r2SCAN+rVV10 gives Y8Sn3GeTe4 [R-3m] a states at Fermi level with spin-orbit coupling of 0.16 per eV per atom.
r2SCAN+rVV10 predicts that Fr2TlSbI6 [Fm-3m, no. 225] has a nearest neighbours (Sb–I) of 3.00 Å, a nearest neighbours (Tl–I) of 3.23 Å and a nearest neighbours (Fr–I) of 4.40 Å.